| formula | space group | case | method | result |
|---|---|---|---|---|
| Hf2GeSiSe2 | P-4m2, tetragonal | - | PET-OMat-S (machine-learned potential) | lowest Γ-point phonon frequency excluding acoustic modes (imaginary reported as negative) 85.90 cm-1 |
| wurtzite AlN | - | under biaxial strain of +2.4% in the (11-20) plane, other dimensions fixed | MEAM (force field) | lowest Γ-point phonon frequency excluding acoustic modes (imaginary reported as negative) 185.2 cm-1 |
| TiHf2C2N | P-3m1, trigonal | - | MACE-MPA-0 (machine-learned potential) | lowest Γ-point phonon frequency excluding acoustic modes (imaginary reported as negative) 92.01 cm-1 |
| ordered Mg0.5Zn0.5Cl2 | P2/m, monoclinic | - | PBE+D3(BJ) | lowest Γ-point phonon frequency excluding acoustic modes (imaginary reported as negative) 81.54 cm-1; mean clamped-ion dielectric constant 3.226; n_avg (long-wavelength limit, mean over directions) 1.796 |
| Al2CoCu | P4/mmm | - | DFT-LDA | lowest Γ-point phonon frequency excluding acoustic modes (imaginary reported as negative) 168.4 cm-1 |
| ScCuOTe | Pmm2 | - | GGA-PBE | lowest Γ-point phonon frequency excluding acoustic modes (imaginary reported as negative) 46.94 cm-1 |
| C | - | free-standing 2D crystal, uniaxially strained by -3% along a shortest lattice vector | GFN1-xTB (tight binding) | lowest Γ-point phonon frequency excluding acoustic modes (imaginary reported as negative) 752.5 cm-1 |
| orthorhombic CrB | - | - | GGA-PBEsol | lowest Γ-point phonon frequency excluding acoustic modes (imaginary reported as negative) 285.1 cm-1 |
| ZrSSe | - | free-standing 2D crystal | GFN1-xTB (tight binding) | lowest Γ-point phonon frequency excluding acoustic modes (imaginary reported as negative) 120.4 cm-1 |
| yttrium scandium nitride YScN2 | P4/mmm, tetragonal | - | DFT-LDA | lowest Γ-point phonon frequency excluding acoustic modes (imaginary reported as negative) -138.0 cm-1 |
| Zn2BNbAs4 | I-4, tetragonal | - | PET-MAD-S 1.6 (machine-learned potential) | lowest Γ-point phonon frequency excluding acoustic modes (imaginary reported as negative) 73.26 cm-1 |
| ordered W0.5Mo0.5S2 | - | free-standing 2D crystal, at the lattice parameters of WMoSe4 | GGA-PBEsol | lowest Γ-point phonon frequency excluding acoustic modes (imaginary reported as negative) 133.0 cm-1 |